[r²SCAN] ZnSe (zinc(II) selenide), Ag_Zn, charge -1, atom: Se with 3 Zn at 2.40 Å and 1 Ag at 2.59 Å, 2.6 Å from the defect: Bader charge of Se (ground state) = -0.76 e, change in the Bader charge of Se (from the perfect crystal) = 0.04 e
[optB86b-vdW on r2SCAN geometries] NbN (niobium mononitride) [P-6m2], interstitial Sb diffusion (remark: not checked against measurements; a lower path may be missing): migration barrier (within the (001) plane) = 3.81 eV, upper bound on the migration barrier (in all three dimensions) = 4.07 eV, solution energy at the highest saddle (against bulk Sb) = 17.03 eV, migration barrier as a true interstitial, never resting on a host atom's site = 2.30 eV
[RPBE on rescaled r2SCAN geometries] Ti5Si3 [P63/mcm], cleavage on the (0001) plane, Mn5Si3-type structure, cut between atomic planes 1.28 Å apart, with Ti outermost on one side and Ti and Si on the other (remark: not checked against measurements; may be of another magnetic state): relaxed work of separation (both faces together, in the 1×1 cell) = 3.65 J/m², rigid work of separation (both faces together, unrelaxed) = 3.91 J/m², peak traction (in rigid separation, estimated at r2SCAN's peak opening) = 24.6 GPa
[RPBE] As DB (backed by 2 Ga) near the Al₂O₃/GaAs(001) interface (As-terminated GaAs), 0.7 Å into the GaAs from interface 1, the upper As-terminated (001) face of GaAs against Al2O3, total charge 0, reaction: among the atoms of As-H + H2O, a step that breaks As-H and O-H and forms As-As, Al-O and H-H (remark: one path at one site in one model; not checked against measurements): energy of the initial state relative to the neutral passivated site alone and H2O in the gas = 0.57 eV, energy of the final state relative to the neutral passivated site alone and H2O in the gas = -0.22 eV
[PBEsol on rescaled r2SCAN geometries] TaN (tantalum mononitride) [P-6m2], freestanding (0001) thin film (t = 0.72 nm), 5-atomic-layer slab, Ta termination on both surfaces, ordered F overlayer adsorbed on the upper one at a coverage of 6.7 atoms/nm², 300 K, current ∥ [11-20] (remark: not checked against measurements; functionals differ widely on its moments): ballistic conductance per width = 4.58 G₀/nm, ballistic conductance per cross-sectional area = 0.494 ×10¹⁵ S/m², ratio to the bulk's ballistic conductance per area = 10.6, ratio to the bulk's conductivity (at the same constant relaxation time) = 9.39, ratio to the clean film's ballistic conductance (along the same crystal direction) = 0.556
[r2SCAN+rVV10] ZnF2(110) carrying one additional ZnF2 formula unit, added Zn atom (originally bonded to 5 F) carrying 2 Me2amd (the surface has 2 F fewer; Me2amd = N,N'-dimethylacetamidinate), 1.65 nm² supercell: Bader charge of the Zn atom = 1.27 e, total Bader charge of the ligands = -0.86 e, outward displacement of the Zn atom = 0.27 Å, length of the Zn atom's shortest bond to the surface = 1.98 Å, number of the Zn atom's remaining bonds to the surface = 2
[PBEsol ΔSCF on r2SCAN+rVV10 geometries] bare Ge(100) p(2×2) surface with tilted dimers, N atom (in H3N2; bonded to H and N, and to Ge of the surface) of the adsorbed product of the step N2H4 → NHNH2* + H* (N2H4 dissociates at a bond to H), coverage 0.78 × 10¹⁴ cm⁻² (remark: not checked against measurements; the product may have lower forms): core-level N 1s binding-energy shift (relative to N bonded to 2 H and N in gaseous N2H4) = -1.91 eV
[r²SCAN] amorphous InGaZnO4 generated with a cooling rate of 270 K/ps, Zn atom (bonded to 4 O; 2.66 Å from the defect) at an O vacancy with one H 2.7 Å away (charge -1; as H on metal; the missing O was bonded to 1 In, 1 Ga and 1 Zn; the metals nearest to the vacant site are In at 1.3 Å, Ga at 1.6 Å, Zn at 2.7 Å, In at 3.1 Å and Ga at 3.4 Å) (remark: such values missed their lab check; a learned potential made the glass; metals trap two of the electrons, and in HSE06 such forms are almost never as stable as charge +1): quadrupole coupling C_Q of ⁶⁷Zn = -21.4 MHz, field-gradient asymmetry η = 0.39
[r2SCAN+rVV10] anatase TiO2(001) hydroxylated to 4.7 terminal OH groups/nm², F atom (bonded to Si; one of 2 alike) of intact adsorbed SiF4, coverage 0.78 × 10¹⁴ cm⁻² (remark: the real surface's full reconstruction is left out): bond length F-Si = 1.57 Å, height above the adsorbate-free surface's top heavy atom = 1.6 Å
[HSE06 at r2SCAN's lattice] AlN (aluminum nitride), Hf_Al–B_Al pair, charge +1, C1 symmetry, local vibrational mode: the 2nd highest of 2, mostly of atoms other than the defect's B, in a phonon gap (remark: its lab check passed, but had no case like this): harmonic wavenumber = 591 cm-1
[r2SCAN ΔSCF on HSE06 geometries] monoclinic HfO2(001) on amorphous SiO2, O atom (bonded to 1 H at 0.96 Å and 2 Hf at 2.12 to 2.16 Å; bonded to the added H; 0.2 Å into the monoclinic HfO2 from the interface) at an O vacancy with added 2 H (charge +4; 0.1 Å into the amorphous SiO2 from the interface) in a stack (remark: atoms' shifts narrowly missed their lab check; one small model of the interface; the passivant doesn't stay bonded at the defect): core-level O 1s binding-energy shift (relative to the mean line inside the monoclinic HfO2 without the defect) = 3.34 eV
[r²SCAN] interstitial O at the coincidence interface of C54 TiSi2(001) with N-terminated wurtzite AlN(000-1), most stable interstitial site, one solute atom per 0.79 nm², matched at 4:9 surface cells, rotated by 0.1°, AlN strained by 2.5% and 1.9%, with a the shortest axis and c the longest (remark: not checked against measurements; an idealized interface, with no sites tried inside the AlN): segregation energy from an interstitial site in bulk TiSi2 (negative if bound) = -2.87 eV
[LAK on r2SCAN geometries] amorphous In-Ga-Zn-O (In:Ga:Zn = 5:1:6), O atom (bonded to 2 In and 1 Zn; 3.51 Å from the defect) at an O vacancy (charge 0; the missing O was bonded to 4 Zn; nearest metals Zn at 1.5 Å, Zn at 1.6 Å, Zn at 1.7 Å, Zn at 2.9 Å and Zn at 3.2 Å) (remark: such values missed their lab check; a learned potential made the glass; the sign means little, as η is near 1): quadrupole coupling C_Q of ¹⁷O = 4.42 MHz
[r²SCAN] Ga2O3 in the amorphous state, Ga atom (bonded to 4 O; 3.25 Å from the defect) at an O vacancy (charge +2; the missing O was bonded to 3 Ga; nearest metals Ga at 1.6 Å, Ga at 2.5 Å, Ga at 2.7 Å, Ga at 3.2 Å and Ga at 3.3 Å) (remark: such values missed their lab check; a learned potential made the glass): quadrupole coupling C_Q of ⁷¹Ga = 11.2 MHz, field-gradient asymmetry η = 0.68
[r²SCAN] amorphous In-Ga-Zn-O (In:Ga:Zn = 2:3:1), O atom (bonded to 2 Ga and 1 Zn; 3.01 Å from the defect) at an O vacancy (charge 0; the missing O was bonded to 3 In; nearest metals In at 1.4 Å, In at 2.1 Å, In at 2.2 Å, Ga at 3.1 Å and Zn at 3.3 Å) (remark: not checked against measurements; a learned potential made the glass; with the core hole its sign may differ): initial-state O 1s binding-energy shift (relative to its element's mean in the defect-free film) = -0.52 eV, initial-state O 1s binding-energy shift (relative to the same atom without the defect) = -0.01 eV
[GGA-PBEsol] Al (aluminum) [Fm-3m], In randomly substituted for Al, N_defects/N_sites = 25.0/100 (remark: a cell changed shape, which a film might not allow): density of states at the Fermi level = 0.45 states/(eV atom)